DFT results

r2SCAN meta-GGA predicts that Sc3RuIr2Ge3 (space group #38) has a total DOS at the Fermi energy calculated with SOC of 0.35 per eV per atom.